Task: estimate the r2SCAN result for In3NiMg3Ge2 (space group No. 189).
Answer: width of hyperbolic range 0.10 eV and mean interband ε2 from 800 to 2500 nm 31

Q: What does r2SCAN+rVV10 give for TiSe2 (space group No. 166)?
A: The width of hyperbolic range is 0.07 eV and the mean interband ε2 from 800 to 2500 nm is 14.

Task: estimate the r2SCAN result for Ag4Sc3Y (space group No. 123).
Answer: width of hyperbolic range 0.00 eV and mean interband ε2 from 800 to 2500 nm 23

Q: What does r2SCAN give for Pt3Sr7 (space group No. 62)?
A: The width of hyperbolic range is 0.00 eV and the mean interband ε2 from 800 to 2500 nm is 28.

Q: What does r2SCAN give for Au2AgPt (space group No. 123)?
A: The width of hyperbolic range is 0.00 eV and the mean interband ε2 from 800 to 2500 nm is 22.

Task: estimate the r2SCAN result for ZnAuRuSc (space group No. 47).
Answer: width of hyperbolic range 0.00 eV and mean interband ε2 from 800 to 2500 nm 38

Task: estimate the r2SCAN result for Ga2Cu2MgSc (space group No. 164).
Answer: width of hyperbolic range 0.00 eV and mean interband ε2 from 800 to 2500 nm 22

Q: What does r2SCAN give for Ca3Pd2Pt (space group P4/mmm)?
A: The width of hyperbolic range is 0.00 eV and the mean interband ε2 from 800 to 2500 nm is 42.

Task: estimate the r2SCAN result for Sr3Pt2Al9 (space group Immm).
Answer: width of hyperbolic range 0.00 eV and mean interband ε2 from 800 to 2500 nm 32

Q: What does r2SCAN give for AlPtY (space group No. 62)?
A: The width of hyperbolic range is 0.00 eV and the mean interband ε2 from 800 to 2500 nm is 38.

Task: estimate the r2SCAN result for Al5Ga6Y (space group No. 65).
Answer: width of hyperbolic range 0.00 eV and mean interband ε2 from 800 to 2500 nm 100

Task: estimate the r2SCAN result for In5AgBa (space group No. 123).
Answer: width of hyperbolic range 0.00 eV and mean interband ε2 from 800 to 2500 nm 52